Simulation summary

rhombohedral Br1 C2 Cs1 N2 (R-3m, No. 166) by TASK -> electron band mass 1.96 m0
hexagonal Ga1 In2 O6 Y1 (P-6m2, No. 187) by PBEsol -> electron band mass 0.21 m0
monoclinic ordered InGaTe0.5S2.5 (Cm, No. 8) by HSE06+D3(BJ) -> electron band mass 0.22 m0
tetragonal As4 Be1 Ge1 Si1 Zn1 (I-4, No. 82) by LDA -> electron band mass 0.31 m0
tetragonal Ir1 O4 P1 (I4_1md, No. 109) by r²SCAN+rVV10 -> electron band mass 0.55 m0
rhombohedral Ca1 Pb1 S1 Se1 (R3m, No. 160) by HLE17 -> electron band mass 0.32 m0
CsIrS2 (P-3m1) by MS1 -> electron band mass 0.64 m0
trigonal As4 Be5 Ca1 (P-3m1, No. 164) by HSE06 -> electron band mass 0.44 m0
tetragonal ordered Mg0.2Zn0.8Te (I-4, No. 82) by r2SCAN -> electron band mass 0.13 m0
tetragonal strontium orthosilicate (I4/mmm, No. 139) by AM05 -> electron band mass 0.53 m0
monoclinic Cd1 S1 Se1 Te1 Zn2 (C2, No. 5) by GLLB-SC -> electron band mass 0.12 m0
rhombohedral ordered Mg0.25Zn0.75S0.5Te0.5 (R3m, No. 160) by r2SCAN -> electron band mass 0.18 m0
orthorhombic As2 Ba1 Cd1 Sr1 (Cmc2_1, No. 36) by r²SCAN+D3(BJ)-ATM -> electron band mass 0.16 m0
rhombohedral Ba2 O8 Sr1 V2 (R-3m, No. 166) by r²SCAN+D3(BJ) -> electron band mass 2.03 m0
SnWMoS6 (Cm) by rVV10 (remark: doubtful: the gap is so narrow that the bands may be inverted) -> electron band mass 0.81 m0
Cu2ScInS3Te (P1) by PBEsol -> electron band mass 0.25 m0
monoclinic Br4 Cs2 In1 Tl1 (P2/m, No. 10) by r2SCAN -> electron band mass 0.48 m0
rhombohedral Al1 C2 Cs1 O6 (R-3, No. 148) by r²SCAN-L (remark: doubtful) -> electron band mass 0.90 m0
triclinic Lu2 O12 W1 Y4 (P-1, No. 2) by r2SCAN (remark: doubtful) -> electron band mass 4.19 m0
monoclinic Al2 Ba2 O5 (C2/m, No. 12) by r2SCAN -> electron band mass 0.77 m0
trigonal Au2 F6 Ti1 (P-31m, No. 162) by r2SCAN (remark: doubtful) -> electron band mass 0.82 m0
Cs6Ag3AuI2 (I4mm) by PBEsol -> electron band mass 0.31 m0
rhombohedral Pb7 S1 Te6 (R-3m, No. 166) by r2SCAN (remark: doubtful) -> electron band mass 0.21 m0
rhombohedral Ga2 H6 Ra1 (R3m, No. 160) by r²SCAN+SOC (remark: doubtful) -> electron band mass 0.48 m0
HfSnPtS6 (P3m1) by LDA -> electron band mass 0.49 m0
rhombohedral ordered In0.75Al0.25P0.75Sb0.25 (R3m, No. 160) by MN15-L -> electron band mass 0.16 m0
RaTe3 (P-421m) by r2SCAN -> electron band mass 0.69 m0
monoclinic ordered La2S2Te0.5Se0.5 (C2/m, No. 12) by PBEsol -> electron band mass 0.70 m0
MgZn3Hg2O6 (Pm) by r²SCAN+D3(BJ)-ATM -> electron band mass 0.30 m0
Sr2ZrTiO6 (Pm) by AM05 (remark: doubtful) -> electron band mass 4.00 m0
Sr3CaS3O (Amm2) by HSE06 -> electron band mass 0.53 m0
hexagonal Ca1 K1 P1 (P-62m, No. 189) by HSE06 -> electron band mass 0.17 m0